First-principles data

formula	space group	system	method	Bader charge of the Sc atom (defect charge +1) [e]
MgZnSe2	P-4m2	Sc on Mg's site, an ordered alloy	r2SCAN+rVV10	1.80
cubic ordered ZnSe0.25S0.75	#215	Sc atom occupying a Zn lattice site (ScZn), atomically ordered alloy	r2SCAN	1.84